Computed values

Task: estimate the r2SCAN with semicore states result for an In atom (bonded to 5 O at 2.07 to 2.22 Å) in low-density amorphous structure of InGaZnO4 at 4.75 grams per cubic centimetre (defect-free, quenched sample 3) (remark: such values missed their lab check, which had only other elements; a learned potential made the glass).
Answer: ¹¹⁵In C_Q -228 MHz